Calculations on ordered Mg0.75Zn0.25S (Cmmm, no. 65) with r²SCAN yield a crystal density of 3.217 g/cc, a nearest-neighbor distance averaged over all atoms of 2.570 Å, a cell parameter a of 7.292 Å, a lattice constant b of 10.34 Å, a lattice constant c of 3.650 Å and a mean distance d_avg of the 6 nearest atoms from the Zn site of 2.560 Å.